Calculated properties

Compound, Space group, System, Functional, Average volume per atom [Å³/atom]
rhombohedral W2NbTa2C5, R-3m, P = 10 GPa, DFT-PBEsol, 10.4
monoclinic SnGeSiS6, Cc, P = 3 GPa, DFT (LDA), 20.6